Simulation summary

PET-OMat-S (machine-learned potential) predicts that AgCu5 (R32) has a Hill shear modulus of 36.07 GPa, a modulus of elasticity (Hill average) of 99.08 GPa, a c11 of 179.3 GPa, a c12 of 119.5 GPa, a c13 of 90.79 GPa and a c33 of 213.2 GPa.

MACE-MPA-0 (machine-learned potential) gives ErTi3N4 (P63/mmc) a Hill shear modulus of 156.6 GPa, a modulus of elasticity (Hill average) of 384.6 GPa, a c11 of 427.5 GPa, a c12 of 121.3 GPa, a c13 of 140.9 GPa and a c33 of 463.0 GPa.

MACE-MPA-0 (machine-learned potential) gives GaPt2RhSc4 (R-3m) a Hill shear modulus of 42.39 GPa, a modulus of elasticity (Hill average) of 113.3 GPa, a c11 of 179.4 GPa, a c12 of 89.54 GPa, a c13 of 77.86 GPa and a c33 of 189.1 GPa.

r²SCAN gives Si3CO8 (C2) a Hill shear modulus of 25.41 GPa, a modulus of elasticity (Hill average) of 67.25 GPa, a Poisson's ratio νH in the Hill approximation of 0.324, an aggregate compressional wave velocity VP of 6.637 km s⁻¹ and a polycrystalline shear wave velocity of 3.390 km s⁻¹.

SevenNet-0 (machine-learned potential) predicts that ZrBiLaBaO6 (R3) has a Hill shear modulus of 27.19 GPa, a modulus of elasticity (Hill average) of 72.54 GPa, a c11 of 139.6 GPa, a c12 of 82.40 GPa, a c13 of 41.58 GPa and a c33 of 85.26 GPa.

PET-OMat-S (machine-learned potential) gives Al4NiPtRu2 (P4mm) a Hill shear modulus of 88.83 GPa, a modulus of elasticity (Hill average) of 229.0 GPa, a c11 of 261.5 GPa, a c12 of 151.2 GPa, a c13 of 121.8 GPa and a c33 of 317.7 GPa.

PET-OMat-S (machine-learned potential) predicts that WRhNiAg (P4mm) has a Hill shear modulus of 59.62 GPa, a modulus of elasticity (Hill average) of 162.1 GPa, a Poisson's ratio νH in the Hill approximation of 0.359, an aggregate compressional wave velocity VP of 4.580 km s⁻¹, a polycrystalline shear wave velocity of 2.146 km s⁻¹ and a Debye temperature from elastic wave velocities of 294.7 K.

PET-OMat-S (machine-learned potential) gives V3Hf3GeSi2 (P-62m) a Hill shear modulus of 78.23 GPa, a modulus of elasticity (Hill average) of 202.1 GPa, a c11 of 252.7 GPa, a c12 of 111.0 GPa, a c13 of 127.8 GPa and a c33 of 219.2 GPa.

SevenNet-l3i5+D3(BJ) (machine-learned potential) predicts that TiSn3S8 (P3m1) has a Hill shear modulus of 20.54 GPa, a modulus of elasticity (Hill average) of 52.44 GPa, a c11 of 123.5 GPa, a c12 of 40.60 GPa, a c13 of 13.54 GPa and a c33 of 38.10 GPa.

SevenNet-0 (machine-learned potential) gives Co3PtCu (R3m) a Hill shear modulus of 55.68 GPa, a modulus of elasticity (Hill average) of 152.9 GPa, a c11 of 336.6 GPa, a c12 of 189.6 GPa, a c13 of 109.8 GPa and a c33 of 324.8 GPa.

r²SCAN gives Ga2CdO4 (R3m) a Hill shear modulus of 51.37 GPa, a modulus of elasticity (Hill average) of 140.5 GPa, a c11 of 266.9 GPa, a c12 of 136.0 GPa and a c13 of 121.6 GPa.

PET-OMat-S (machine-learned potential) gives RuPd3Co2Si3 (Amm2) a Hill shear modulus of 66.30 GPa, a modulus of elasticity (Hill average) of 178.2 GPa, a Poisson's ratio νH in the Hill approximation of 0.344, an aggregate compressional wave velocity VP of 5.663 km s⁻¹, a polycrystalline shear wave velocity of 2.762 km s⁻¹ and a Debye temperature from elastic wave velocities of 390.7 K.

PET-MAD-S 1.6 (machine-learned potential) gives ZnCsP (P-6m2) a Hill shear modulus of 27.03 GPa, a modulus of elasticity (Hill average) of 65.48 GPa, a c11 of 100.0 GPa, a c12 of 23.40 GPa, a c13 of 9.98 GPa and a c33 of 64.60 GPa.

MACE-MPA-0 (machine-learned potential) gives HfGe7N8O4 (Imm2) a Hill shear modulus of 40.92 GPa, a modulus of elasticity (Hill average) of 112.8 GPa, a Poisson's ratio νH in the Hill approximation of 0.378, an aggregate compressional wave velocity VP of 6.334 km s⁻¹, a polycrystalline shear wave velocity of 2.809 km s⁻¹ and a Debye temperature from elastic wave velocities of 393.3 K.

MACE-MPA-0 (machine-learned potential) gives IrRuTaMg (F-43m) a Hill shear modulus of 102.5 GPa, a modulus of elasticity (Hill average) of 268.0 GPa, a c11 of 342.2 GPa, a c12 of 176.6 GPa, a c44 of 118.2 GPa and a Poisson's ratio νH in the Hill approximation of 0.307.

r²SCAN predicts that Hg4CdSe2Te3 (I-4m2) has a Hill shear modulus of 13.09 GPa, a modulus of elasticity (Hill average) of 35.68 GPa, a c11 of 67.20 GPa, a c12 of 25.89 GPa, a c13 of 38.30 GPa and a c33 of 52.45 GPa.